First-principles data

Mg3PdAl3SnGe in P-6 by PBEsol → formation energy from the elements -0.34 eV/atom
In4Al3GaS6Se2, sheet by PET-OMat-S (machine-learned potential) → formation energy from the elements -0.67 eV/atom
Ac1 N4 V1 Zn2 in I-42m, tetragonal by r2SCAN → formation energy from the elements -0.83 eV/atom
Nb2 Pt1 Se6 in C2/m, monoclinic, free-standing 2D crystal, 1-layer-thick film by PET-OMat-S (machine-learned potential) (remark: doubtful: it includes the strain energy of another functional's geometry) → formation energy from the elements -0.70 eV/atom
Al2 Ni1 Ru2 in P4/m, tetragonal by PBEsol → formation energy from the elements -0.48 eV/atom
Zr2TiNb2N5 in I4mm by SevenNet-0 (machine-learned potential) → formation energy from the elements -1.41 eV/atom
Al3 In2 Rh1 Y3 in P-62m, hexagonal by LDA (remark: doubtful: it includes the strain energy of another functional's geometry) → formation energy from the elements -0.69 eV/atom
ordered In₀.₆₂₅Ga₀.₃₇₅Se₀.₆₂₅S₀.₃₇₅ in P3m1, trigonal by r²SCAN+D3(BJ)-ATM → formation energy from the elements -0.68 eV/atom
Ba1 Mo2 O6 in C2/m, monoclinic by r2SCAN → formation energy from the elements -2.51 eV/atom
tantalum dioxide in I4₁/a, tetragonal by SevenNet-0 (machine-learned potential) → formation energy from the elements -2.64 eV/atom
Sn4Sb2Te5Se3 in P1 by r2SCAN → formation energy from the elements -0.20 eV/atom
Mo1 S2 Te2 Zr1 in Cm, monoclinic, free-standing 2D crystal, 1-layer-thick film by r²SCAN+D3(BJ) → formation energy from the elements -0.79 eV/atom
Cl3 F1 K2 V1 in Immm, orthorhombic by HSE06 (remark: not the ground state) → formation energy from the elements -2.28 eV/atom
Bi3 Li12 O16 Ta1 in R3m, rhombohedral by SCAN (remark: doubtful: it includes the strain energy of another functional's geometry) → formation energy from the elements -1.93 eV/atom
Cu2 Nb1 in P6₃/mmc, hexagonal by r2SCAN → formation energy from the elements 0.07 eV/atom
Fe5Co3PtNi in P4mm by PET-OMat-S (machine-learned potential) → formation energy from the elements -0.06 eV/atom